Within HSE06 (relaxed in HSE06), interstitial H in amorphous In-Ga-Zn oxide (In:Ga:Zn = 2:2:1) (168-atom sample no. 4, Fermi level at the conduction band minimum, against ½H2) (remark: a learned potential made the glass; not checked against measurements) is found to have an E_form (q = +1, most stable site) of -0.80 eV and a defect formation energy at the lowest-energy site (q = -1, only the hydride counted for q = -1) of 0.40 eV.
Within r²SCAN, an extra H atom in amorphous Ta2N (in one cell, at the highest saddle of the easiest endless path, with nearby atoms Ta 1.82, Ta 1.83, Ta 1.87 Å away) (remark: a learned potential made the glass) is found to have a H Bader charge of -0.67 e, an approximate partial volume of H of 2.9 Å3 and a maximum host-atom displacement d_max (found for tantalum) of 0.10 Å.
An O atom (bonded to 1 In, 1 Ga and 1 Zn; 3.16 Å from the defect) at an O vacancy (charge 0; the missing O was bonded to 2 In and 2 Zn; nearest metals In at 1.7 Å, Zn at 2.1 Å, In at 2.2 Å, Zn at 2.6 Å and Ga at 3.2 Å) in amorphous 3:1:1 indium-gallium-zinc oxide was studied in LAK on r²SCAN geometries (remark: such values missed their lab check; a learned potential made the glass), where its ¹⁷O NMR quadrupolar coupling parameter C_Q equals 4.30 MHz.
Within LDA, RP-phase Sr₂TiO₄ co-doped with 1 La and 1 Na at the Sr site per 4 f.u. (lowest arrangement found, stress-free, space group Cm, the ideal Ruddlesden-Popper cell's axes a ≤ b) (remark: not checked against measurements; the cell is polar, so this may be a frozen ferroelectric's response; includes local shifts around the defects) is found to have a point-charge polarization with formal ionic charges of 5.1 μC/cm2.